Computed values

Crystal & Symmetry & Method & Elastic constant C44 [GPa] & Poisson's ratio (Hill average) & Vickers hardness (empirical estimate) [GPa] & Longitudinal speed of sound in a polycrystal [km/s] & Transverse speed of sound in a polycrystal [km/s] & Elastic Debye temperature [K] \\
\hline
Ga5SbAs4 & R3m & PET-OMat-S (machine-learned potential) & 32.08 & 0.236 & 5.365 & 4.487 & 2.638 & 297.5 \\